At the r²SCAN level, an O atom (bonded to 2 In and 1 Ga at 1.85 to 2.14 Å) (the higher in coupling of 2 such) in am-InGaZnO4 (defect-free, quenched sample 4) (remark: such values missed their lab check; a learned potential made the glass) shows a NQCC C_Q for ¹⁷O of 5.42 MHz and a η_Q of 0.23.